We ran r²SCAN on interstitial H at the interfaces of SiO2 with both polar surfaces of 4H-SiC (2.4 Å into the 4H-SiC from interface 2, the C face, (000-1), of 4H-SiC against SiO2, bonded to 1 C + 1 Si at charge +1, bonded to 1 C at charge -1, Fermi level at the VBM of 4H-SiC, against H2 molecules) (remark: one site in one model; involves a charge that breaks a bond of the interface's own; not checked against measurements) and found that its ΔEf, charge state 0 is 0.28 eV and its ΔEf, charge state -1 is 1.99 eV. When atomic H adsorbed on Al/Ni-terminated NiAl(110) precovered with 7.5 I per nm² (0.94 nm² cell) is calculated with rev-vdW-DF2 (remark: this method missed its lab check on clean surfaces), the reaction energy of formation from gaseous H2 is 0.00 eV and the ΔE_ads relative to the clean surface (positive = weaker adsorption) is 0.30 eV. We ran RPBE//rev-vdW-DF2 on F-precovered Rh(111) (9.9 F per nm²) with adsorbed HCOO (lateral cell area: 1.01 nm²) (remark: the same calculation in rev-vdW-DF2 missed its lab check on clean surfaces) and found that its ΔE_form with H2O, CH4 and H2 gases as the energy reference is 2.55 eV and its ΔE_ads relative to the clean surface (positive = weaker adsorption) is 0.55 eV. When an O vacancy holding one H in amorphous In-Si-Zn oxide (In:Si:Zn = 3:1:2) (mean over sites, Fermi level at the conduction band minimum, against ½O2 and ½H2) is calculated with r²SCAN (remark: a learned potential made the glass; not checked against measurements; some of its traps are shallow in r2SCAN, and may ionise in a larger cell; at some sites another trap is over 1 eV lower), the ΔEf (charge -1) is 4.60 eV. We ran HSE on a Si vacancy near the interface of Si3N4 on Si(001) (3.8 Å into the Si from interface 1, at a site bonded to 4 Si, Fermi level at the VBM of Si, against Si) (remark: one site in one model; the defect moves or rebonds away from this site; includes a wider rearrangement of the stack; its rebonding leaves an atom further out short of a bond; not converged with the cell's size; not checked against measurements) and found that its ΔEf, charge state -1 is 3.71 eV. When the CCCHCHCH ring adsorbed on Ir(100) is calculated with optB88-vdW//rev-vdW-DF2 (remark: the same calculation in rev-vdW-DF2 missed its lab check), the E_f (vs. CH4(g), H2(g)) is 4.77 eV. We ran r²SCAN on an In vacancy near the pseudomorphic In0.5Ga0.5As/InP(001) interface (2.2 Å into the In0.5Ga0.5As from interface 1, at a site bonded to 4 As, Fermi level at the VBM of In0.5Ga0.5As, against tetragonal In) (remark: one site in one model; not checked against measurements) and found that its ΔEf, charge state -2 is 3.69 eV. We ran rev-vdW-DF2 on CH3O_ad on the molybdenum (321) facet already bearing Cp ligands at a surface density of 2.4 nm⁻² (lateral cell area: 1.67 nm²) (remark: this method missed its lab check on clean surfaces; the layer has a lower arrangement that the search missed) and found that its ΔE_form with CH4, H2O and H2 gases as the energy reference is -0.45 eV.